Simulation summary

r2SCAN+rVV10 gives a Cl atom (in ClSi; bonded to Si) of reacted SiH2Cl2 (split into ClSi (on Ru), 2 × H (on Ru) and Cl (on Al and Ru)) on bare RuAl(110) (coverage 1.00 per nm²) (remark: other products may be lower) a Cl–Si bond length of 2.04 Å and a z − z(top heavy atom of the adsorbate-free surface) of 3.8 Å.

r2SCAN+rVV10 predicts that a Cl atom (bonded to Si and Co of the surface) of reacted SiHCl3 (split into Cl2Si (on Co and Si), H (on Si) and Cl (on Co and Si)) on clean CoSi2(111) with the surface stacking sequence Si/Co/Si (coverage 0.91 per nm²) (remark: other products may be lower) has a chlorine–silicon bond distance to the surface of 2.19 Å, a chlorine–cobalt bond distance to the surface of 2.36 Å and a z − z(top heavy atom of the adsorbate-free surface) of 1.7 Å.

r2SCAN+rVV10 predicts that a Cl atom (in Cl2Si; bonded to Si; one of 2 alike) of reacted SiCl4 (split into Cl2Si (on Co) and 2 × Cl (on Co)) on bare Co(0001) (coverage 1.19 per nm²) (remark: other products may be lower) has a Cl–Si bond length of 2.06 Å and a z − z(top heavy atom of the adsorbate-free surface) of 3.3 Å.

r2SCAN+rVV10 gives a Cl atom (bonded to Si, and to Hf of the surface) of intact adsorbed SiMe3Cl on bare monoclinic HfO2(-111) (coverage 0.76 per nm²) (remark: at best metastable, as a reacted form is lower) a Cl–Si bond length of 2.13 Å, a chlorine–hafnium bond distance to the surface of 2.95 Å and a z − z(top heavy atom of the adsorbate-free surface) of 1.5 Å.